When MgSnSeO$_6$ (space group P312, No. 149) is calculated with DFT (PBEsol), the elastic constant C33 is 156.2 GPa, the elastic constant C44 is 41.32 GPa, the Poisson's ratio (Hill average) is 0.291, the longitudinal speed of sound in a polycrystal is 6.192 km/s, the transverse speed of sound in a polycrystal is 3.361 km/s and the elastic Debye temperature is 500.3 K. We ran DFT (PBEsol) on CuHf2P3 (space group P-4m2) and found that its elastic constant C33 is 225.4 GPa, its elastic constant C44 is 27.11 GPa, its Poisson's ratio (Hill average) is 0.331, its longitudinal speed of sound in a polycrystal is 4.944 km/s, its transverse speed of sound in a polycrystal is 2.484 km/s and its elastic Debye temperature is 329.6 K. We ran r2SCAN meta-GGA on NiCo2Ga3 (space group P4/mmm) and found that its elastic constant C33 is 209.3 GPa, its elastic constant C44 is 113.7 GPa, its Poisson's ratio (Hill average) is 0.336, its longitudinal speed of sound in a polycrystal is 5.594 km/s, its transverse speed of sound in a polycrystal is 2.782 km/s and its elastic Debye temperature is 409.8 K. We ran DFT (PBEsol) on TaNb$_3$CN$_3$ (space group P3m1, No. 156) and found that its elastic constant C33 is 501.2 GPa, its elastic constant C44 is 36.52 GPa, its Poisson's ratio (Hill average) is 0.392, its longitudinal speed of sound in a polycrystal is 6.176 km/s, its transverse speed of sound in a polycrystal is 2.606 km/s and its elastic Debye temperature is 372.8 K. When PdAu$_2$Sn$_4$ intermetallic (space group R$\bar{3}$m, No. 166) is calculated with HSE06 hybrid DFT, the elastic constant C33 is 121.8 GPa, the elastic constant C44 is 14.56 GPa, the Poisson's ratio (Hill average) is 0.401, the longitudinal speed of sound in a polycrystal is 3.241 km/s, the transverse speed of sound in a polycrystal is 1.316 km/s and the elastic Debye temperature is 156.1 K. When AlGeSb (space group P$\bar{3}$m1, No. 164) is calculated with HSE06 hybrid DFT, the elastic constant C33 is 122.6 GPa, the elastic constant C44 is 31.02 GPa, the Poisson's ratio (Hill average) is 0.244, the Vickers hardness (empirical estimate) is 5.249 GPa, the longitudinal speed of sound in a polycrystal is 4.813 km/s and the transverse speed of sound in a polycrystal is 2.802 km/s. We ran DFT (PBEsol) on ZnLaCoAl$_2$ intermetallic (space group P4/mmm, No. 123) and found that its elastic constant C33 is 228.6 GPa, its elastic constant C44 is 36.30 GPa, its Poisson's ratio (Hill average) is 0.242, its longitudinal speed of sound in a polycrystal is 5.469 km/s, its transverse speed of sound in a polycrystal is 3.192 km/s and its elastic Debye temperature is 397.5 K. We ran HSE06 hybrid DFT on the titanium vanadium aluminum carbide Ti$_3$VAl$_2$C$_2$ (space group P3m1, No. 156) and found that its elastic constant C33 is 315.0 GPa, its elastic constant C44 is 130.9 GPa, its Poisson's ratio (Hill average) is 0.186, its longitudinal speed of sound in a polycrystal is 8.905 km/s, its transverse speed of sound in a polycrystal is 5.529 km/s and its elastic Debye temperature is 770.0 K. We ran DFT (PBEsol) on ScPt$_6$Al intermetallic (space group P4/mmm, No. 123) and found that its elastic constant C33 is 336.0 GPa, its elastic constant C44 is 124.4 GPa, its Poisson's ratio (Hill average) is 0.320, its longitudinal speed of sound in a polycrystal is 4.644 km/s, its transverse speed of sound in a polycrystal is 2.391 km/s and its elastic Debye temperature is 323.2 K. We ran DFT (PBEsol) on NbMoAl10 (space group P312) and found that its elastic constant C33 is 259.7 GPa, its elastic constant C44 is 96.01 GPa, its Poisson's ratio (Hill average) is 0.208, its longitudinal speed of sound in a polycrystal is 7.604 km/s, its transverse speed of sound in a polycrystal is 4.619 km/s and its elastic Debye temperature is 608.5 K. When LaAu$_2$Ga$_2$ intermetallic (space group I4/mmm, No. 139) is calculated with DFT (PBEsol), the elastic constant C33 is 144.2 GPa, the elastic constant C44 is 34.55 GPa, the Poisson's ratio (Hill average) is 0.366, the longitudinal speed of sound in a polycrystal is 3.585 km/s, the transverse speed of sound in a polycrystal is 1.650 km/s and the elastic Debye temperature is 202.7 K. We ran HSE06 hybrid DFT on Hf$_2$WGa$_3$ intermetallic (space group R$\bar{3}$m, No. 166) and found that its elastic constant C33 is 286.5 GPa, its elastic constant C44 is 116.1 GPa, its Poisson's ratio (Hill average) is 0.249, its longitudinal speed of sound in a polycrystal is 4.849 km/s, its transverse speed of sound in a polycrystal is 2.803 km/s and its elastic Debye temperature is 359.1 K.